{"formula": "Ca₂BeH₂F₄", "sg": "I4̄2m", "case": "(1 0 5) surface plane", "xc": "r2SCAN+rVV10", "remark": "perhaps lowered by a distortion", "surface energy per unit area [J/m²]": 0.43}
{"formula": "Cs₃AlO₃", "sg": "P2₁/c", "case": "(1 2 0) surface plane", "xc": "r2SCAN", "surface energy per unit area [J/m²]": 0.26}
{"formula": "Cd₂ZnGaSi₂As₅S", "sg": "P1", "case": "(1 1̄ 0) surface plane", "xc": "r2SCAN", "surface energy per unit area [J/m²]": 0.58}
{"formula": "C5H8ON2F4", "sg": "C2/c", "case": "(20-1) surface", "xc": "r2SCAN+rVV10", "surface energy per unit area [J/m²]": 0.18}
{"formula": "KPt2In", "sg": "I-42d", "case": "(112) surface", "xc": "r2SCAN+rVV10", "remark": "perhaps lowered by a distortion", "surface energy per unit area [J/m²]": 0.11}
{"formula": "ZnSi₂O₅", "sg": "Cccm", "case": "(0 1 0) surface plane", "xc": "r2SCAN", "remark": "may be polar", "surface energy per unit area [J/m²]": 2.81}
{"formula": "TiNiCu₂", "sg": "I4/mmm", "case": "(1 1 2) surface plane, no spin", "xc": "r2SCAN", "surface energy per unit area [J/m²]": 1.90}
{"formula": "Ca₃Mg₂O₂N₂", "sg": "R3̄m", "case": "(0001) surface plane", "xc": "r2SCAN", "surface energy per unit area [J/m²]": 0.88}
{"formula": "SrIr2O6", "sg": "P-31m", "case": "(10-11) surface", "xc": "r2SCAN", "surface energy per unit area [J/m²]": 0.87}
{"formula": "HfTaPS", "sg": "Imm2", "case": "(0 0 1) surface plane", "xc": "r2SCAN", "surface energy per unit area [J/m²]": 1.59}
{"formula": "CaTa₃ON₅", "sg": "P1", "case": "(2 1 1) surface plane", "xc": "r2SCAN", "surface energy per unit area [J/m²]": 1.44}
{"formula": "Zr₂TiGeO₈", "sg": "I4̄2m", "case": "(2 1 1) surface plane", "xc": "r2SCAN", "surface energy per unit area [J/m²]": 1.19}
{"formula": "Ni₂CrWO₈", "sg": "Pmma", "case": "(1 0 1) surface plane", "xc": "r2SCAN", "surface energy per unit area [J/m²]": 0.57}
{"formula": "ordered Cd₀.₅Zn₀.₅Sb₂", "sg": "P4₁", "case": "(1 0 4) surface plane", "xc": "r2SCAN", "remark": "may be polar", "surface energy per unit area [J/m²]": 0.43}
{"formula": "PtBe₂", "sg": "I4/mmm", "case": "(2 1 1) surface plane", "xc": "r2SCAN", "surface energy per unit area [J/m²]": 1.55}
{"formula": "Na₄Li₂O", "sg": "P3̄m1", "case": "(0001) surface plane", "xc": "r2SCAN", "surface energy per unit area [J/m²]": 0.09}